First-principles data

Calculations on a Ga atom (neighbours O at 1.84, 1.86, 1.88 and 2.19 Å; H at 2.05 Å; nearest metal Ga at 2.88 Å; 1.93 Å from the defect) at an O vacancy holding one H (charge 0; as H on metal; the missing O was bonded to 2 In and 2 Ga; nearest metals Ga at 1.9 Å, Ga at 2.1 Å, In at 2.2 Å, In at 2.6 Å and Ga at 3.4 Å) in amorphous oxide of In and Ga in the atomic ratio 2:1 with LAK on r2SCAN geometries (remark: not checked against measurements; a learned potential made the glass; it may ionize in a larger cell; the isotropic part lacks core polarization; this form is never the stable one in HSE06) yield an A_iso(⁶⁹Ga) of 323 MHz, a smallest-magnitude ⁶⁹Ga A-tensor principal value of 302 MHz, a ⁶⁹Ga hyperfine coupling Ayy (intermediate-magnitude principal value) of 304 MHz and a ⁶⁹Ga hyperfine tensor eigenvalue of greatest magnitude of 364 MHz.